Calculated properties

Formula & Symmetry & Case & Theory & Remark & Result \\
\hline
thermal ALD Ru on Ru(0001), pulse sequence [RuCl2(CO)3]2 → Zn(C2H5)2 & - & doses: 10 Pa for 2 s then 100 Pa for 10 s, with 5 s purges & a mean-field microkinetic model on r²SCAN+rVV10//rev-vdW-DF2 (worse than guessing on published processes) & this model missed its lab check; the model has no sink for the precursor's carbon, so any that stays limits growth; unlimited, CVD-like growth from an endless supply of gas, off the film's composition, with solid C favoured; the co-reactant alone keeps depositing its own metal; the outcome rests on a by-product's vapour pressure, which is very unsure & net growth per cycle (GPC) of Ru at 400 °C 32 atoms/nm² \\
hydroxylated α-Al$_2$O$_3$(0001) with a bridging OH density of 15.3 nm⁻² & - & band of the antisymmetric Si-C stretch of CH3 bonded to Si (mixed with the Al-O stretch of OH bonded to two Al; 2 modes per cell) at the reacting site before the step O-SiMe3* + Al2Me6 → O-Al2Me5* + SiMe4 (earlier: SiMe3(NMe2) binds at O-H and loses NMe2 as HNMe2), simulation cell of 1.4 nm² & r²SCAN+rVV10 & such values missed their lab check in r2SCAN+rVV10 & harmonic band position averaged over modes with intensities as weights 666 1/cm \\
dissociation of adsorbed SiF$_2$I into adsorbed SiFI and F on the Co/Si-terminated CoSi$_2$(110) surface & - & - & harmonic transition-state theory on RPBE//rev-vdW-DF2 & - & log10 of the forward rate coefficient in s⁻¹ at 200 °C 3.2; log10 of the forward rate coefficient in s⁻¹ at 300 °C 4.9; log10 of the forward rate coefficient in s⁻¹ at 400 °C 6.1; log10 of the reverse reaction rate per site in s⁻¹ at unit coverages and 300 °C 9.5 \\
clean InAs(110) & - & etch step *AsH2 + *AsH → *As + AsH3(g) (AsH3 forming from AsH2 and a neighbouring AsH; once the site has reacted with 3 HBr), cell area 1.57 nm² & RPBE//r²SCAN+rVV10 & not checked against measurements; a better way to the gas may need less; includes a rearrangement after desorption & ΔE$_{des}$ of the gaseous product -0.72 eV \\
zirconium(III) nitride (ZrN) & Fm-3m & He diffusing interstitially & PBEsol on rescaled r²SCAN geometries & not checked against measurements & 3D migration energy barrier E$_m$ without zero-point correction 1.05 eV; energy barrier to diffusion in 3D with zero-point vibrational energy from r2SCAN 1.04 eV \\
wurtzite GaN & P63mc & Fe on Ga's site next to a vacancy of Ga, net spin 3 μB at charge +1 and 2 μB at charge 0 & HSE & the spin is unsure; may be a broken-symmetry spin state; such energies were too low in their lab check & E$_{em}$ for electron capture at q = +1 (vertical, if radiative) 2.13 eV; vertical optical ionization energy, electron to the conduction band, initial charge state 0 2.98 eV; classical (Franck-Condon) emission energy for radiative hole capture at charge 0 0.24 eV; vertical absorption energy for exciting a valence band electron to the defect at charge +1 1.08 eV \\
bixbyite diindium trioxide & - & Ca$_{In}$ defect, In site with C2 symmetry, charge state +1 & HSE & - & calcium–oxygen distance for the 4 closest oxygen neighbors 2.24 Å; radial force constant k$_r$ between Ca and each of its 4 nearest O neighbours 5.0 eV/Å²; Ca–O distance (5th to 6th nearest O atoms) 2.28 Å; Ca–O stretching force constant for the 5th to 6th nearest O atoms 3.7 eV/Å² \\
amorphous InGaZnO_x (In/Ga/Zn molar ratio 1/4/1) & - & O atom (bonded to 3 In and 1 Ga at 1.91 to 2.41 Å), quenched sample no. 4, free of defects & LAK on r²SCAN geometries & such values missed their lab check; a learned potential made the glass & electric quadrupole coupling constant C_Q of the O-17 nucleus -1.92 MHz \\
aqueous In(OH)2(H2O)-NHIn(OH)2(H2O) & - & before any attack on the bond shown by the dash & B3LYP-D4/C-PCM & - & interatomic distance r(In-N) for the bond to the departing group 2.187 Å \\
AuAl & P2$_1$/m & rearranged defect that replaces one Al with Cl, lattice parameter β = 92 deg & r²SCAN & another form has nearly the same energy & off-site displacement of Cl relative to the nearest Au site of the defect-free lattice 0.99 Å \\
In$_2$O$_3$:P (Ia-3, 6.25% of In sites, [P] = 1.9×10²¹ cm⁻³) & - & ordered neutral dopants, site CN = 6 (O neighbors), undoped-host lattice (r2SCAN), site sym. 2, w/o SOC & TASK on r²SCAN geometries & not checked against measurements; the host is distorted throughout the cell & Fermi velocity relative to that of the undoped band, corrected for supercell zone folding 0.97; Fermi-surface spectral weight of the unfolded band 72 %; fraction of the band's weight on phosphorus at the Fermi surface 0.9 %; site-projected band weight at the Fermi surface (replaced atom, before doping) 3.3 % \\
aqueous conversion of [Ce(C3H2O4)2(H2O)4]⁻ (square antiprismatic, doublet, ligand bound by 4 carboxyl O) to [Ce(C3H2O4)2(H2O)3]⁻ (pentagonal bipyramidal, doublet, ligand bound by 4 carboxyl O) & - & balanced by liquid water; ligand, in any protonation state: malonate & LC-ωPBE-D3(BJ)/SMD//B3LYP-D4 with no outer waters & not checked against measurements & standard Gibbs energy change (ΔG°, 25 °C) -1.2 kJ mol⁻¹ \\